Simulation summary

Q: What does optB88-vdW//rev-vdW-DF2 give for the Ru(10-11) surface reaction Ru(acac)3* + O* → Ru(CH₃C(O)CHC(CH₂)O)(acac)2* + OH* (acac: acetylacetonate) (remark: this method puts whole depositions too far uphill; close to its periodic image, so may depend on the cell's size)?
A: The ΔrE for separately adsorbed species is -0.12 eV.